Simulation summary

Within transition-state theory on PBE0-D3(BJ), the gas-phase reaction SiMe3(nBu) → SiHMe3 + C4H8 (C4H8: 1-butene) (remark: not checked against measurements) is found to have a log10 of the high-pressure rate constant in s⁻¹ (200 °C) of -25.5, a log10 of the high-pressure rate constant in s⁻¹ (300 °C) of -18.7 and a log10 of the high-pressure rate constant in s⁻¹ (400 °C) of -13.9.
An O atom (bonded to 2 In and 1 Ga at 1.81 to 2.20 Å) in amorphous In-Ga oxide (In:Ga = 2:1) (defect-free, quenched sample 2) was studied in LAK on r²SCAN geometries (remark: such values missed their lab check; a learned potential made the glass), where its quadrupole coupling C_Q of ¹⁷O equals -3.66 MHz.
adsorbed Al(CH₃O)(CH₃)₂ on Al-terminated Al₃Ta(110) was studied in r²SCAN+rVV10//rev-vdW-DF2 (remark: the same calculation in rev-vdW-DF2 missed its lab check on binding energies), where its harmonic free energy of adsorption at 10 Pa (200 °C) equals -0.77 eV, its harmonic free energy of adsorption at 10 Pa (300 °C) equals -0.48 eV and its harmonic free energy of adsorption at 10 Pa (400 °C) equals -0.18 eV.
Within ωB97M-V//ωB97X-D3(BJ), the gas-phase dissociation HfCl2(NMe2)2 → HfCl2(NMe2) + NMe2 (remark: not checked against measurements) is found to have a bond dissociation energy at 0 K of 4.15 eV.
the step in which adsorbed MoO₂(CH₃)Cl and adsorbed H react to give adsorbed MoO₂Cl and adsorbed CH₄ on Mo(321) was studied in optB88-vdW//rev-vdW-DF2 (remark: the same calculation in rev-vdW-DF2 missed its lab check; the saddle is only one stage's, and another may be higher; DFT didn't follow the whole path), where its activation barrier from the separately adsorbed reactants equals 1.29 eV.
Within RPBE ΔSCF on r²SCAN+rVV10 geometries, an O atom (in CO; bonded to C, and to Ta of the surface) of reacted CO (turned into CNO (with N from the slab, on Ta)) on clean c-TaN(100) with a distorted structure (0.65 nm⁻² coverage) (remark: its lab check passed, but had no case like this; the thin slab distorts; the surface is metastable, as it has a lower form; includes a rearrangement of the slab; the slab is probably too thin, so it may be 0.4 eV off; other products may be lower) is found to have a core-level O 1s binding energy (from the Fermi level, calibrated to one measured line) of 533.49 eV.
Within r²SCAN molecular dynamics, one impact of a neutral 8 eV He atom on clean (100) surface of tungsten (incidence along the surface normal, impact parameter 0.46 Å with respect to first-layer W and 1.80 Å with respect to W at 1.5 Å depth, surface temperature 0 K, depth counted downward from the top host atom) (remark: one trajectory, not a mean) is found to have a kinetic energy of the projectile (at 0.7 fs) of 7.97 eV, a kinetic energy of the projectile (at 4 fs) of 7.90 eV, a kinetic energy of the projectile (at 7.3 fs) of 7.76 eV, a kinetic energy of the projectile (at 10.7 fs) of 6.55 eV, a kinetic energy of the projectile (at 13.7 fs) of 0.82 eV and a kinetic energy of the projectile (at 16.4 fs) of 4.80 eV.
Within transition-state theory on HSE06-D3(BJ)//r²SCAN+rVV10, the reaction C2H5O* + H2O → EtOH + OH* at a full inhibitor layer of ethanol (bound by EtOH + OH* → C2H5O* + H2O; 3.4 per nm²) on amorphous SiO2 with 4.1 OH per nm² (1.45 nm² cell, gas at 10 Pa) (remark: r2SCAN+rVV10 missed its lab check on layers' densities and losses; one patch of a glass that a learned potential made; the slab has a lower form) is found to have a Arrhenius activation energy of desorption of the gaseous product (250 °C) of 0.47 eV and a log10 of the rate constant of desorption of the gaseous product in s⁻¹ (250 °C) of 11.7.
polar orthorhombic (Pca21) ZrO2 with Al on 6.25% of the cation sites and compensating vacancies on 1.56% of the O sites ((001) film at -1% biaxial strain, one quasi-random Zr30Al2O63 cell) was studied in DFT-PBEsol (remark: not checked against measurements), where its mean static permittivity (at fixed strain) equals 29.4, its static permittivity normal to the film (at fixed strain) equals 37.9, its mean optical permittivity equals 5.40, its static permittivity along the long axis a (at fixed strain) equals 22.2, its static permittivity along b (at fixed strain) equals 28.1 and its static permittivity along the polar axis c (at fixed strain) equals 37.9.
the reaction SiH₂(SiH₃)-SiH₃ + OH⁻ (Si-Si cleavage, aqueous, Si cluster model) (microsolvated by 3 extra waters, 1 mol/L etchant, associative route) was studied in DLPNO-CCSD(T)/CBS//B3LYP-D4 plus ωB97M-V/SMD solvation (remark: this method missed its lab check; the change with temperature is unreliable), where its log10 of the Eyring rate per bond in s⁻¹ (80 °C, 1 mol/L of etchant) equals 2.6.
Within rev-vdW-DF2//r²SCAN+rVV10, initially bare Au(100), after adsorbing 3.0 Br per nm² (1.34 nm² cell) (remark: r2SCAN+rVV10 missed its lab check on level shifts) is found to have a work function of 5.66 eV and a change in work function from the unmodified surface of 0.35 eV.
Within DFT (r2SCAN), a Zn atom (neighbours O at 1.95, 1.99, 2.03 and 2.05 Å; nearest metal In at 3.02 Å; 2.24 Å from the defect) at interstitial H (charge +1; as a hydroxyl; nearest metals Zn at 2.2 Å, Zn at 2.5 Å, In at 2.6 Å, In at 2.7 Å and Ga at 2.9 Å) in amorphous 5:1:6 indium-gallium-zinc oxide (remark: such values missed their lab check; a learned potential made the glass) is found to have a quadrupole coupling C_Q of ⁶⁷Zn of 23.1 MHz and a field-gradient asymmetry η of 0.68.